compound & method & remark & d(ad–Co), shortest, most stable site [Å] & height h at the preferred adsorption site, above the top atom of the clean surface [Å] & Bader charge at the most stable site [e] & absolute Hirshfeld spin moment of the adatom at its most stable site [μ_B] & energy of the hcp hollow relative to the fcc hollow [eV] \\
\hline
a single Cu adatom on one layer of pseudomorphic Co on Rh(111) & PBEsol & the added element's arrangement is assumed & 2.34 & 1.58 & -0.08 & 0.13 & -0.019 \\